Calculated properties

Within DFT-HSE06, lead incorporated on the hafnium sublattice (Pb$_{Hf}$) in GaHf$_{2}$N (space group R$\bar{3}$m, no. 166) (1 in 14) is found to have a DOS within ~0.4 eV of E$_{F}$ of 0.293 states/eV per atom.
Within optB86b-vdW, Sr2Pd6Sn (space group C2/m) is found to have a theoretical E$_{g}$ of 0.0 eV.
A neutral missing nitrogen atom (v$_{N}$) (site 4 of 5) in GaIn$_{5}$N$_{5}$Sb (space group P3m1, no. 156) (36-atom cell, from the pure elements) was studied in WC (remark: doubtful: it includes the strain energy of another functional's geometry), where its E$_{f}$ equals 1.7 eV.
Al substituting for Fe in Fe2N (space group P-31m) (16.7% Al) was studied in DFT-PBEsol, where its unit-cell parameter a equals 4.724 angstrom, its unit-cell edge length c equals 4.300 angstrom, its average bond length at the dopant site (3 nearest neighbors) equals 2.046 angstrom and its relative change in volume per atom equals 1.868 %.
scheelite-type VLuO$_{4}$(101) surface (9.0 Å film) was studied in DFT-r2SCAN, where its electron affinity χ equals 3.1 eV.
A neutral missing sulfur atom (v$_{S}$) (site 1 of 2) in TiS$_{2}$I$_{2}$ (space group C2/m, no. 12) (30-atom cell, from the pure elements) was studied in r2SCAN+D3(BJ)-ATM, where its E$_{f}$ equals 0.3 eV.
Within DFT-r2SCAN, FeHf$_{3}$ (space group Cmcm, no. 63) (remark: doubtful) is found to have a mean nearest-neighbor separation of 2.554 angstrom and a b lattice parameter of 10.82 angstrom.
Phosphorus incorporated on the sulfur sublattice (P$_{S}$) (next to 4 Hg) in ordered Hg$_{0.75}$Zn$_{0.25}$S$_{0.5}$Se$_{0.5}$ (space group Pmm2, no. 25) (1 in 8) was studied in DFT-PBEsol, where its substitution energy equals 1.2 eV.
The (0001) surface of Sc2Te3 (space group R-3c) (9.9 Å film) was studied in DFT-HSE06, where its theoretical E$_{g}$ equals 1.5 eV.
Ba$_{3}$Na$_{3}$AsSb$_{2}$ (space group P$\bar{6}$2m, no. 189) was studied in DFT-PBEsol, where its lowest q = 0 optical phonon frequency ν$_{opt}$ (minus sign if imaginary) equals 68.49 cm⁻¹.
Within DFT-r2SCAN, the (11-20) surface of MgPb2Sn2S5 (space group R3m) (8.0 Å film) is found to have an ionization energy of 4.8 eV.
Within DFT-PBEsol, Cu$_{6}$TiY (space group Pmm2, no. 25) is found to have a DOS within ~0.4 eV of E$_{F}$ of 0.576 states/eV per atom.
Within TASK, HfZn$_{2}$O$_{4}$ (space group Pbam, no. 55) is found to have an electron band mass of 0.37 m_0.
Within DFT-HSE06, silver incorporated on the magnesium sublattice (Ag$_{Mg}$) (site 2 of 5) in Mg$_{15}$Sb (space group P$\bar{6}$m2, no. 187) (1 in 45) is found to have a DOS within ~0.4 eV of E$_{F}$ of 0.329 states/eV per atom.
Within DFT-r2SCAN, a neutral Ba vacancy (site 1 of 2) in Ba3Fe2BiO9 (space group P-3m1) (30-atom cell) is found to have a largest displacement magnitude among host-lattice atoms of 0.221 angstrom.
GaCdSbSe(11$\bar{2}$0) surface (space group R3m, no. 160) (19.4 Å film) was studied in vdW-DF3-opt2 (remark: doubtful: it includes the strain energy of another functional's geometry), where its surface energy equals 0.5 J/m^2.